* NaZnSnSb (P61): DFT (r2SCAN) theoretical Eg^dir 0.47 eV
* PtPaSe (P4/nmm): r2SCAN+rVV10 compression modulus 119 GPa
* CuO (#154), temperature: 300: Boltzmann equation in the hybrid HSE06 mean fractional phonon linewidth ⟨Γ/ω⟩ at T = 300 K from HSE06 1.3 %, coherence fraction κC/κL at 300 K (HSE06, BTE) 1.30 %
* ThMo6Se8 (#148): G₀W₀@r2SCAN (with r2SCAN's spin-orbit coupling added) minimum vertical band gap from one-shot GW with spin-orbit coupling 1.08 eV, theoretical difference between the direct and fundamental band gaps (G0W0+SOC) 0.13 eV